First-principles data

SrAuGa in P-6m2 by r2SCAN → V_zz at the Sr nucleus -2.28 ×10²¹ V/m², EFG asymmetry parameter η at the Sr site 0.00, Sr quadrupolar coupling magnitude 16.8 MHz, highest zero-field quadrupole resonance frequency of the Sr nuclei 2.80 MHz, V_zz at the Ga nucleus 9.28 ×10²¹ V/m², EFG asymmetry parameter η at the Ga site 0.00
VTe4O12 in P1 by r2SCAN → V_zz at the V nucleus 4.48 ×10²¹ V/m², EFG asymmetry parameter η at the V site 0.95, V quadrupolar coupling magnitude 5.64 MHz, highest zero-field quadrupole resonance frequency of the V nuclei 1.09 MHz
Ag4SF in P-1 by r2SCAN → V_zz at the S nucleus 4.00 ×10²¹ V/m², EFG asymmetry parameter η at the S site 0.90, S quadrupolar coupling magnitude 6.71 MHz, highest zero-field quadrupole resonance frequency of the S nuclei 3.79 MHz, V_zz at the F nucleus 3.42 ×10²¹ V/m², EFG asymmetry parameter η at the F site 0.30
LaMg2Ag2Sn2 in R-3m by r2SCAN → V_zz at the La nucleus 1.92 ×10²¹ V/m², EFG asymmetry parameter η at the La site 0.00, La quadrupolar coupling magnitude 9.56 MHz, highest zero-field quadrupole resonance frequency of the La nuclei 2.05 MHz, V_zz at the Mg nucleus 0.44 ×10²¹ V/m², EFG asymmetry parameter η at the Mg site 0.00